DFT results

TaW$_{3}$ (space group Fm-3m, no. 225), (110)-oriented surface, film thickness 9.0 Å
functional: DFT-PBE
work function φ: 4.77 eV

Ca$_{3}$ZnO$_{4}$ (space group P-43m, no. 215)
functional: MACE-MPA-0 (machine-learned potential)
heat of formation: -2.55 eV atom⁻¹

RuFe$_{2}$Ni (space group P4/mmm, no. 123), (110)-oriented surface, film thickness 4.2 Å
functional: DFT-PBEsol
density of states N(E) averaged over approximately E$_{F}$ ± 0.2 eV: 1.406 states/eV per atom
degree of spin polarisation around E$_{F}$: 7.23 %
largest local spin magnetic moment μ$_{spin}$: 3.112 μ_B

InGaCdO$_{4}$ (space group R3m, no. 160)
functional: DFT-PBE
theoretical band gap: 0.71 eV

TiAuCu$_{2}$ (space group P4/mmm, no. 123), (110)-oriented surface, film thickness 8.9 Å
functional: PET-OMat-S (machine-learned potential)
surface energy per unit area: 1.32 J/m²

ordered Sn$_{0.5}$Ge$_{0.5}$Se (space group Pmn2$_{1}$, no. 31)
functional: rVV10
length of lattice vector a: 4.085 Å
unit-cell parameter b: 11.53 Å
lattice parameter c: 4.578 Å

zinc-blende Si$_{0.5}$Ge$_{0.5}$, (110)-oriented surface, H-capped slab of thickness 3.9 Å
functional: MACE-MPA-0 (machine-learned potential)
surface energy referenced to the bulk and molecular H$_{2}$: 0.119 J/m²

In$_{5}$P$_{2}$AsSb$_{2}$ (space group Cm, no. 8), (010)-oriented surface, film thickness 6.5 Å
functional: PBE+D3(BJ)
electron affinity χ: 4.28 eV